Simulation summary

Compound & Space group & Case & Theory & Remark & Result \\
\hline
Si(100)-(2×1), with one H on each dimer atom versus methylated amorphous SiO2 (a model of SiOCH), with 2.8 Si-CH3 and 1.4 OH per nm² & - & initial uptake of Si2Cl6 after the inhibitor (dimethylamino)trimethylsilane (100 Pa; a layer with a one-molecule gap in each cell wherever it stays, which leaves SiOCH with none), 10 Pa precursor partial pressure & transition-state theory on ωB97M-V//r2SCAN+rVV10 (no better than guessing on published processes) & r2SCAN+rVV10 missed its lab check on sticking probabilities; first steps on ideal surfaces, not a film's selectivity; one patch of a glass that a learned potential made; the limits are for a further step that takes 1 s or no time; the slab may have a lower form; this approach missed its lab check on selectivity & lower limit of log₁₀[r_uptake(H-terminated Si)/r_uptake(SiOCH)] at 250 °C -9.9; lower limit of log₁₀[r_uptake(H-terminated Si)/r_uptake(SiOCH)] at 400 °C -7.4; lower limit of log₁₀[r_uptake(H-terminated Si)/r_uptake(SiOCH)] at 550 °C -5.8; upper bound on log₁₀[r_uptake(H-terminated Si)/r_uptake(SiOCH)] at T = 250 °C -6.5; upper bound on log₁₀[r_uptake(H-terminated Si)/r_uptake(SiOCH)] at T = 400 °C -4.8; upper bound on log₁₀[r_uptake(H-terminated Si)/r_uptake(SiOCH)] at T = 550 °C -3.7 \\
gas-phase dissociative ionization e⁻ + AlH(OSiMe3) → AlH + OSiMe3⁺ (rearranged) + 2 e⁻ & - & - & PBE0-D3(BJ)//ωB97X-D3(BJ) & not checked against measurements & 0 K thermochemical threshold energy 10.29 eV \\
Br-adsorbed NiAl(110) (θ = 17.3 Br/nm², initially adsorbate-free surface) & - & surface unit cell of 0.92 nm² & r2SCAN+rVV10 & a rebuilt layer, which a real surface needn't reach & mean atoms-in-molecules (AIM) charge by Bader partitioning for added Br with Al coordination number 1 -0.77 e; mean Br-Al bond length for added bromine bonded to 1 Al 2.239 angstrom \\
gas-phase dissociative electron attachment e⁻ + AlF3(PMe3) → AlF3⁻ + PMe3 & - & - & PBE0-D3(BJ)//ωB97X-D3(BJ) & not checked against measurements & 0 K thermochemical threshold energy 0.57 eV \\
Mo(110) carrying one adatom & - & reaction Mo* + Hacac(g) → Mo(acac)* + 0.5 H2(g) at the added Mo atom (originally bonded to 4 Mo), surface unit cell of 1.75 nm² & RPBE//r2SCAN+rVV10 & not checked against measurements; a state may be metastable & energy change on ligand uptake -0.55 eV \\
amorphous In-Ga-Zn oxide (In:Ga:Zn = 1:2:1) & - & Ga atom (bonded to 4 O at 1.81 to 1.88 Å), defect-free, quenched sample 4 & DFT (r2SCAN) & such values missed their lab check; a learned potential made the glass & ⁷¹Ga C_Q 12.1 MHz; quadrupolar asymmetry parameter η_Q 0.83 \\
electron-induced heterolysis TaO(OH)3 → TaO(OH)2⁺ + OH⁻ in the gas phase & - & - & CCSD(T)//ωB97X-D3(BJ) & not checked against measurements & 0 K thermochemical threshold energy 11.48 eV \\
cyclo-C(CHCH2)CHCHCHCH adsorbed on Ru(0001) & - & - & rev-vdW-DF2 & - & net charge of the adsorbed species by Bader analysis -0.58 e; ΔΦ upon adsorption (1 adsorbate per 1.02 nm²) -1.05 eV; top harmonic vibrational frequency of the adsorbed species 3104 cm-1 \\
organosilicate glass (SiCOH) with one methyl group to three Si (modelled as Si30C10O55H30) & - & reaction Si-O + HCl → Si-Cl + H-O of one molecule with one Si-O bond, at one 1.63 Å bond picked for a low product, with the attacked Si bonded to 3 O and 1 C, and the leaving O to 2 Si at an angle of 151° to the bond & rev-vdW-DF2 on r2SCAN+rVV10 geometries & barely checked against measurements; the glass is a bond-switching model; probably about 0.2 eV too low, to judge by coupled cluster on molecules & energy of the transition state with respect to the separated reactants (free molecule and glass) 0.98 eV; E_a (from the molecule's lowest state next to the bond) 1.03 eV \\
amorphous InGaZnO4 of low density (4.75 g/cm³) & - & O atom (bonded to 1 In and 2 Ga; 2.50 Å from the defect) at an O vacancy holding one H (charge -1; as H on metal; the missing O was bonded to 1 In, 2 Ga and 1 Zn; nearest metals Ga at 1.9 Å, Ga at 2.2 Å, In at 2.3 Å, Ga at 2.9 Å and Zn at 3.0 Å) & DFT (r2SCAN) & not checked against measurements; a learned potential made the glass; metals trap two of the electrons, and in HSE06 such forms are almost never as stable as charge +1; without the cell's charged background, about 0.2 eV higher per unit of positive charge; with the core hole its sign may differ & O 1s binding energy shift without final-state effects, relative to the O average in the defect-free film 0.27 eV; O 1s binding energy shift without final-state effects, relative to the same atom in the absence of the defect 0.39 eV \\
clean (110) facet of W & - & reaction Hf(MeCp)2Me(OMe) → C14H19HfO* + H* (by C-H scission; Hf(MeCp)2Me(OMe) = methoxo(methyl)bis(methylcyclopentadienyl)hafnium) at a full inhibitor layer of butanethiol (bound by BuSH → C4H9* + S* + ½ H2; 2.7 per nm²), 1.48 nm² surface unit cell, gas-phase pressure of 10 Pa & transition-state theory on rev-vdW-DF2//r2SCAN+rVV10 & not checked against measurements; assumes that the H is carried off; with estimated vibrations & log10(r_net / s⁻¹) per site at 150 °C, competing reactions neglected -8.6; log10(r_net / s⁻¹) per site at 250 °C, competing reactions neglected -7.8; log10(r_net / s⁻¹) per site at 350 °C, competing reactions neglected -7.2 \\
α-GeTe & R3m & Mo on Ge's site & hybrid DFT (HSE06) & a further charge may be stable; this method missed its lab check & highest stable charge state 1 e; lower limit of the stable charge states 0.00 e \\
diffusion of the W self-interstitial in bulk C11b WSi2 & - & - & DFT (PBEsol) & not checked against measurements; a path might leave an antisite behind & migration energy 1.58 eV \\
8-formula-unit anatase TiO2 supercell with 1 C substituted for Ti & - & stress-free, space group P1, the ideal anatase cell's axes a ≤ b & DFT (PBEsol) & the same calculation in r2SCAN+rVV10 missed its lab check; the cell is polar, so this may be a frozen ferroelectric's response & soft-mode wavenumber along a 232 cm-1; soft-mode frequency along the b axis 115 cm-1; c-axis soft-mode frequency 273 cm-1; soft-mode fraction of the ionic dielectric constant along a 0.11; ratio of the soft-mode dielectric strength to the ionic permittivity along b 0.11; relative weight of the soft mode in the phonon part of the permittivity (E ∥ c) 0.24 \\
reaction Al(CH3CH(CH2)CH3)* → Al* + CH3CH(CH2)CH3* on Al/Sc-terminated Al3Sc(111) precovered with 13.8 Al per nm² & - & 1.16 nm² surface supercell & harmonic transition-state theory on rev-vdW-DF2 & this method missed its lab check on clean surfaces' barriers & lg(k_fwd/s⁻¹) at 200 °C 3.9; lg(k_fwd/s⁻¹) at 300 °C 5.4; lg(k_fwd/s⁻¹) at 400 °C 6.5; log10(k_rev/s⁻¹) at 300 °C, per site at unit coverages 8.8 \\
gaseous IrF(CO) & - & name: carbonylfluoroiridium & ωB97X-D3(BJ) & - & interatomic distance d(Ir-F) 1.938 angstrom; interatomic distance d(Ir-C) 1.855 angstrom; carbon–iridium–fluorine angle 180 ° \\
N substituting for S in an isolated 2H-MoS2 monolayer biaxially compressed by 2% & - & - & hybrid DFT (HSE06) & not checked against measurements & formation energy in the neutral charge state with gas-phase N2 and α-S as references 2.12 eV \\
Al(111) without adsorbates & - & recoil ejection of Al from the surface, kick 25° from the outward normal at a random open azimuth to the Al atom, which has 9 Al-Al bonds to the surface and is outermost, 0.83 nm² cell at 0 K, one trajectory after a recoil of 5.38 eV & r2SCAN molecular dynamics & - & pull-back force on Al at 75.45 fs 1.05 eV/Å; pull-back force on Al at 92.78 fs 0.89 eV/Å; pull-back force on Al at 115.39 fs 0.47 eV/Å; pull-back force on Al at 140.2 fs 0.27 eV/Å \\
acetic acid adsorbed on bare bixbyite In2O3(111) & - & coverage 0.56 per nm², intact & ωB97M-V//r2SCAN+rVV10 & at best metastable, as a reacted form is lower in r2SCAN+rVV10 & E_ads (negative for stable adsorption) -1.18 eV \\
Si–O bond scission in Si(OSiH3)2Cl-OSiH3, a molecular model of SiO2, via acidic hydrolysis with H3O⁺ in water & - & 3 added explicit waters, c(etchant) = 1 mol/L, along the associative path & ωB97M-V/C-PCM//B3LYP-D4 & this method missed its lab check; probably too high, as the hydronium must stay beside the bond & Gibbs free energy of association of the separated reactants into the reactant complex at 25 °C 50.9 kJ mol⁻¹; G(TS1) − G(separated reactants) for Si–O formation at 25 °C 86.2 kJ mol⁻¹; ΔG(INT) vs. separated reactants (adduct, 25 °C) 87.5 kJ mol⁻¹; G_rel of the second TS (Si–O bond rupture with 2 H transfers, 25 °C, isolated reactants = 0) 119.8 kJ mol⁻¹; Gibbs free energy change from the separated reactants to the product complex at 25 °C 69.1 kJ mol⁻¹ \\
theta-CuAl2 & - & W_Al & DFT (PBEsol) & not checked against measurements & lowest eigenvalue of the elastic dipole tensor (positive for lattice expansion) -4.2 eV; intermediate principal elastic dipole component (sign convention: positive = expansive) -2.0 eV; largest principal value of the elastic dipole tensor (positive for lattice expansion) -1.0 eV \\
the reactant complex of the gas-phase reaction Ru(EtCp)2 + C6H5OH → Ru(OC6H5)(EtCp) + EtCpH & - & singlet; second reactant: a molecular model of a phenolic hydroxyl; surface modeled: an oxidised carbon mask, or a resist; EtCpH: 1-ethylcyclopentadiene & PW6B95-D3(BJ)//ωB97X-D3(BJ) & not checked against measurements & ΔH_298 with respect to the isolated reactants -34.5 kJ mol⁻¹ \\
near-interfacial V_O defect with one F atom added, a-HfO2 on a-InGa3Zn2O8 & - & d_int = 0.1 Å (in a-HfO2, from interface #2) & DFT (r2SCAN) & one site in one model; the defect moves or rebonds away from this site; a lower structure may be missing; not checked against measurements & detachment energy of fluorine as a free atom when the Fermi level lies at the valence band edge of amorphous InGa3Zn2O8 2.59 eV; E_bind of F (isolated-atom reference, positive = stable against loss of the atom), E_F at mid-gap of amorphous InGa3Zn2O8 3.45 eV; binding energy of F relative to a free F atom (positive if bound), Fermi level at the CBM of amorphous InGa3Zn2O8 4.30 eV \\
conversion of HF and SiH2F(GeH3) to SiHF2(GeH3) and H2 in an aqueous medium & - & purely implicit solvation in pure water, undissociated molecules at 1 M & ωB97M-V/SMD//B3LYP-D4 & checked against only a few measurements; the continuum hydrates HF too weakly & reaction free energy at 25 °C -110.1 kJ mol⁻¹; electronic reaction energy -106.1 kJ mol⁻¹ \\
MgCu2-type BaPd2 & - & r2SCAN lattice parameters and atomic positions & DFT (PBEsol) & - & ρ₀ × λ, isotropic constant electron mean free path 50.8 ×10⁻¹⁶ Ω m² \\
(001)-stacked superlattice of perovskite-structured SrTiO3 and SrSnO3 & - & period of 1 + 1 cation layers, stress-free P1 structure, a ≤ b in pseudocubic notation & r2SCAN+rVV10 & not checked against measurements; functionals disagree on how polar it is; the cell is polar, so this may be a frozen ferroelectric's response; its symmetry isn't settled; omits the quantum motion that keeps real SrTiO3 non-polar & ionic polarization P_ion (nominal charges) 7.1 μC/cm2 \\
reactant complex of the gas-phase ligand exchange SiH(N(CH3)2)3 + Al(CH3)3 → Si(CH3)(N(CH3)2)3 + AlH(CH3)2 & - & singlet state & ωB97X-D3(BJ) & - & molar entropy at 298 K and 1 bar referenced to the isolated reactants -213.2 J/(mol K); N–Al distance for the extra bond between the two reactants 2.10 angstrom; Mayer bond order of the extra nitrogen–aluminum bond connecting the two reactant fragments 0.41; Hirshfeld charge of the first reactant fragment 0.32 e \\
splitting of SiF3N(CH3)2* into N(CH3)2* + SiF3* on the mixed nickel/silicon-terminated NiSi(111) surface & - & - & harmonic transition-state theory on RPBE//rev-vdW-DF2 & the reactant is unbound in this method, so this means little & lg(k_fwd/s⁻¹) at 200 °C 9.2; lg(k_fwd/s⁻¹) at 300 °C 9.7; lg(k_fwd/s⁻¹) at 400 °C 10.0 \\
non-crystalline Al2O3 with 7.2 surface OH groups per square nanometer & - & reaction Mo(cht)(CO)3 → Mo(cht)(CO)2* + CO (Mo(cht)(CO)3 = tricarbonyl(cycloheptatriene)molybdenum), 1.11 nm² surface unit cell & r2SCAN+rVV10 & this method missed its lab check on barriers; one patch of a glass that a learned potential made; the slab has a lower form & energy barrier with respect to the adsorbed state 1.37 eV; ΔE_TS (vs. separated reactants) 0.20 eV \\
fluorinated (-111) surface of monoclinic HfO2 with 18.3 fluorine atoms per square nanometer & - & recoil ejection of F from the surface, F sitting 0.78 Å below the top atom, 2-fold coordinated to substrate Hf, kicked straight out along the normal, lateral cell area 1.31 nm², 0 K & r2SCAN molecular dynamics & not checked against measurements & threshold recoil energy E_th 8.26 eV; threshold recoil energy as a multiple of the removal energy without relaxation 1.14 \\
amorphous 3:1:1 indium-gallium-zinc oxide & - & In atom (bonded to 6 O; to 5 O without the defect; 3.31 Å from the defect) at an O vacancy (charge +2; the missing O was bonded to 3 In and 1 Ga; nearest metals Ga at 2.1 Å, In at 2.5 Å, In at 2.5 Å, In at 2.7 Å and In at 3.3 Å) & DFT (r2SCAN) & such values missed their lab check, which had only other elements; a learned potential made the glass & QCC C_Q for In-115 258 MHz; quadrupolar asymmetry parameter η_Q 0.29 \\
amorphous 4:2:3 indium-gallium-zinc oxide & - & In atom (bonded to 5 O; 3.73 Å from the defect) at interstitial H (charge -1; as a hydroxyl; nearest metals Ga at 2.2 Å, Zn at 2.2 Å, Ga at 2.5 Å, Zn at 2.6 Å and In at 3.1 Å) & HSE06 on r2SCAN geometries & such values missed their lab check, which had only other elements; a learned potential made the glass; metals trap two of the electrons, and in HSE06 such forms are almost never as stable as charge +1; includes a lasting rearrangement of the glass & QCC C_Q for In-115 352 MHz \\